DFT results

ωB97M-V/SMD//B3LYP-D4 run on the aqueous cleavage of the Nb-O bond of NbO(OH)2-ONbO(OH)2 (a cluster model of Nb2O5) by HF with H3O⁺, 3 further explicit waters, etchant at 1 mol/L, its parts already together, a path on which the metal first binds the new group (remark: this method missed its lab check; the metal has fewer neighbors than in many solids, so may react far more easily than its film; the metal may hold too few waters; ωB97M-V's barriers on metals are below measured ones; forms with a further bridge, which can be much lower, were left out) finished: gas-phase electronic part of the Gibbs energy barrier at 25 °C = -0.8 kJ/mol, continuum solvation part of the Gibbs energy barrier at 25 °C = 51.4 kJ/mol, zero-point part of the Gibbs energy barrier at 25 °C = -10.2 kJ/mol, thermal enthalpy part of the Gibbs energy barrier at 25 °C = 0.2 kJ/mol, entropic (-TΔS) part of the Gibbs energy barrier at 25 °C = -1.9 kJ/mol
rev-vdW-DF2 run on surface step Ru(acac)3* → Ru(CH₃C(O)CHC(CH₂)O)(acac)2* + H* on a slab of Ru(101̄5) carrying 5.9 preadsorbed O atoms per nm², 1.69 nm² cell, acac: acetylacetonate (remark: this method missed its lab check on clean surfaces' barriers; the layer rearranges into a higher form than its reference, and a lower one may exist; the search may have missed a lower arrangement of the layer) finished: activation barrier from the adsorbed reactant = 0.37 eV, energy of the transition state relative to the gas-phase reactant = -2.79 eV, energy of the transition state less that on the clean surface, both relative to the gas = 2.36 eV
HSE06-D3(BJ)//r²SCAN+rVV10 run on fluorinated α-Al2O3(0001), with 10.2 F per nm², reaction Al* + 3 F* + 3 H(Me2amd)(g) → Al vacancy + Al(Me2amd)3(g) + 3 HF(g) (Me2amd = N,N'-dimethylacetamidinate) at a top Al atom (originally bonded to 3 F and 3 O), in a rebuilt form of the surface, 1.37 nm² cell (remark: r2SCAN+rVV10 missed its lab check on which materials etch; the surface has many rebuilt forms, and lower ones may exist) finished: overall reaction energy per atom removed = 5.29 eV
HISS run on N on O's site with added H near the interface of amorphous Al2O3 on amorphous InGaZnO4, 6.5 Å into the amorphous InGaZnO4 from interface 1 (remark: one site in one model; includes a wider rearrangement of the stack; an unsure charge correction; its depth differs with its charge; the passivant doesn't stay bonded at the defect; not checked against measurements) finished: passivation reaction energy (negative if exothermic) exchanging atoms with H2 molecules (Fermi level at mid-gap of amorphous InGaZnO4) = -1.34 eV
ωB97M-V//ωB97X-D3(BJ) run on post-reaction complex of the silylation InF₃ + SiH₂Cl₂ → In(SiHCl₂)F₂ + HF in the gas phase, singlet (remark: not checked against measurements) finished: enthalpy at 298 K relative to the separated reactants = -62.4 kJ/mol
transition-state theory on r²SCAN+rVV10 run on InAs(110) clean surface, reaction As(CH3)3(g) → As(CH3)2* + CH3* (dissociative adsorption; As(CH3)2 goes to the As atom and CH3 to the In atom) at two bonded surface atoms (bare In and bare As), 1.57 nm² cell (remark: this method missed its lab check on barriers; a lower path may exist) finished: log10 of the rate of crossing the barrier in s⁻¹ (from the gas at 1 Torr, per free site, 400 °C) = -8.8, log10 of the rate of crossing the barrier in s⁻¹ (from the gas at 1 Torr, per free site, 550 °C) = -6.8, log10 of the rate of crossing the barrier in s⁻¹ (from the gas at 1 Torr, per free site, 700 °C) = -5.3, log10 of the rate constant of crossing the barrier in s⁻¹ (from the adsorbed state, 400 °C) = -4.5, log10 of the rate constant of crossing the barrier in s⁻¹ (from the adsorbed state, 550 °C) = -1.2, log10 of the rate constant of crossing the barrier in s⁻¹ (from the adsorbed state, 700 °C) = 1.1
r²SCAN run on α-quartz SiO₂, V(Si)–Sn(Si) complex, net spin 0 μB at charge -2 and 1 μB at charge -3 (remark: the same atoms are lower as another defect; a lower electronic state was found; it has rearranged away from the named sites; one charge is never the lowest (negative U); an unsure charge correction; one vibration describes it poorly; such barriers missed their lab check, and real ones can be far lower) finished: classical capture barrier from the configuration-coordinate curves (electron capture at charge -2) = 1.56 eV
r²SCAN+rVV10 run on ZnF₂(110) with an extra ZnF₂ formula unit, ligand transfer F* + HCl → Cl* + HF, which hands Cl to the added Zn atom (originally bonded to 5 F), 1.65 nm² cell (remark: this method missed its lab check on barriers) finished: activation barrier (from the adsorbed state) = 0.03 eV, transition-state energy (relative to the separated reactants) = -0.65 eV, reverse barrier (from the adsorbed products) = 0.26 eV